Within DFT (r2SCAN), Ir1 Ta2 V1 (space group Fm-3m, no. 225) is found to have a stiffness matrix element C11 of 452 GPa, a stiffness matrix element C12 of 159 GPa and a stiffness matrix element C44 of 76.6 GPa.
Within DFT (r2SCAN), vanadium disilicide (space group Fddd, no. 70) is found to have a stiffness matrix element C11 of 444 GPa, a stiffness matrix element C12 of 39.2 GPa, a stiffness matrix element C13 of 112 GPa, a stiffness matrix element C22 of 309 GPa, a stiffness matrix element C23 of 108 GPa and a stiffness matrix element C33 of 427 GPa.